First-principles data

LAK with a full core hole on r2SCAN geometries gives an O atom (neighbours Ga at 1.91 Å (which has 4 O), Zn at 1.98 Å (4 O), Zn at 2.06 Å (4 O), In at 2.27 Å (5 O); 2.33 Å from the defect) at an O vacancy (charge +2; the missing O was bonded to 1 Ga and 2 Zn; nearest metals Zn at 2.2 Å, Ga at 2.3 Å, Zn at 2.5 Å, Zn at 3.1 Å and Ga at 3.7 Å) in InGaZnO4 (amorphous, low density, 5.53 g/cm³) (broadening = 1 eV, energy calibrated to expt. ZnO peak) (remark: not checked against measurements; a learned potential made the glass) a cross section at the 1st of 2 maxima in the O K-edge NEXAFS spectrum of 1.40 Mb and a cross section at the 2nd of 2 maxima in the O K-edge NEXAFS of 0.35 Mb.
r2SCAN with half a core hole predicts that an O atom (of a hydroxyl; neighbours Ga at 1.84 Å (which has 4 O), Ga at 1.87 Å (5 O); H at 1.006 Å; 1.01 Å from the defect) at interstitial H (charge +1; as a hydroxyl; nearest metals Ga at 2.3 Å, Ga at 2.4 Å, Ga at 2.4 Å, Ga at 2.8 Å and Ga at 3.0 Å) in amorphous Ga2O3 (1 eV broadening, energy scale calibrated to ZnO's measured peak) (remark: not checked against measurements; a learned potential made the glass) has a cross section at the 1st of 2 maxima in the O K-edge NEXAFS spectrum of 0.89 Mb and a cross section at the 2nd of 2 maxima in the O K-edge NEXAFS of 1.31 Mb.
r2SCAN with half a core hole predicts that an O atom (neighbours Ga at 1.81 Å (which has 4 O), In at 2.08 Å (6 O), In at 2.17 Å (5 O)) in amorphous phase of In-Ga-Zn-O with 3:1:1 cation stoichiometry (melt-quench model no. 4, without defects, 1 eV smearing, energy calibration from the experimental ZnO peak position) (remark: not checked against measurements; a learned potential made the glass) has a cross section at the 1st of 3 maxima in the O K-edge NEXAFS spectrum of 0.93 Mb, a cross section at the 2nd of 3 maxima in the O K-edge NEXAFS of 0.94 Mb and an absolute height of the 3rd of 3 oxygen K-edge absorption peaks of 0.78 Mb.
LAK with a full core hole on r2SCAN geometries gives an O atom (of a hydroxyl; neighbours Ga at 1.91 Å (which has 4 O), Zn at 2.08 Å (5 O), In at 2.57 Å (6 O); H at 0.997 Å; 1.0 Å from the defect) at interstitial H (charge +1; as a hydroxyl; nearest metals Ga at 2.3 Å, Ga at 2.5 Å, Zn at 2.7 Å, Ga at 3.3 Å and In at 3.3 Å) in amorphous phase of In-Ga-Zn-O with 2:1:2 cation stoichiometry (broadening = 1 eV, energy calibrated to expt. ZnO peak) (remark: not checked against measurements; a learned potential made the glass; includes a lasting rearrangement of the glass) a cross section at the 1st of 2 maxima in the O K-edge NEXAFS spectrum of 1.32 Mb and a cross section at the 2nd of 2 maxima in the O K-edge NEXAFS of 0.49 Mb.
r2SCAN with half a core hole predicts that an O atom (of a hydroxyl; neighbours Zn at 2.04 Å (which has 5 O), Zn at 2.09 Å (4 O), In at 2.15 Å (6 O); H at 1.028 Å; 1.03 Å from the defect) at interstitial H (charge +1; as a hydroxyl; nearest metals Zn at 2.5 Å, Zn at 2.7 Å, In at 2.7 Å, Zn at 2.7 Å and Ga at 2.8 Å) in amorphous phase of In-Ga-Zn-O with 1:3:6 cation stoichiometry (broadening = 1 eV, energy calibrated to expt. ZnO peak) (remark: not checked against measurements; a learned potential made the glass; includes a lasting rearrangement of the glass) has a cross section at the 1st of 2 maxima in the O K-edge NEXAFS spectrum of 1.31 Mb and a cross section at the 2nd of 2 maxima in the O K-edge NEXAFS of 1.42 Mb.
r2SCAN with a full core hole gives an O atom (neighbours In at 2.01 Å (which has 5 O), Ga at 2.04 Å (5 O), In at 2.12 Å (6 O), In at 2.20 Å (5 O)) in amorphous phase of In-Ga-Zn-O with 10:1:1 cation stoichiometry (melt-quench model no. 3, without defects, 1 eV smearing, energy calibration from the experimental ZnO peak position) (remark: not checked against measurements; a learned potential made the glass) a cross section at the 1st of 2 maxima in the O K-edge NEXAFS spectrum of 0.83 Mb and a cross section at the 2nd of 2 maxima in the O K-edge NEXAFS of 0.93 Mb.
r2SCAN with half a core hole gives an O atom (of a hydroxyl; neighbours Ga at 1.96 Å (which has 4 O), In at 2.28 Å (5 O), In at 2.35 Å (5 O); H at 0.972 Å; 0.97 Å from the defect) at interstitial H (charge +1; as a hydroxyl; nearest metals Ga at 2.4 Å, In at 2.7 Å, In at 2.7 Å, Ga at 2.9 Å and Ga at 3.1 Å) in amorphous phase of In-Ga-Zn-O with 4:1:1 cation stoichiometry (broadening = 1 eV, energy calibrated to expt. ZnO peak) (remark: not checked against measurements; a learned potential made the glass) a cross section at the 1st of 3 maxima in the O K-edge NEXAFS spectrum of 1.28 Mb, a cross section at the 2nd of 3 maxima in the O K-edge NEXAFS of 1.41 Mb and an absolute height of the 3rd of 3 oxygen K-edge absorption peaks of 0.44 Mb.